Calculated properties

GGA-PBEsol run on Rb2CN2 [C2/m], neutral Rb vacancy, 35-atom cell, from the pure elements finished: defect formation enthalpy ΔH_f = 2.43 eV
HSE run on Al3ZnSr2 [Cm, no. 8], (010) surface plane, 9.4 Å thick film finished: D(E) averaged from about 0.2 eV below to about 0.2 eV above E_F = 0.561 states/eV per atom
r²SCAN run on Ag2B2MnO6 [R-3, no. 148] finished: calculated largest gap near E_F = 1.666 eV, calculated HOMO-LUMO gap = 1.666 eV
GGA-PBEsol run on Ir3MoTa2 [Pmc2_1, no. 26] finished: D(E) averaged from about 0.4 eV below to about 0.4 eV above E_F = 0.631 states/eV per atom, excess enthalpy over a mechanical mixture of Pmma MoIr and Pmma TaIr = -20.41 meV per atom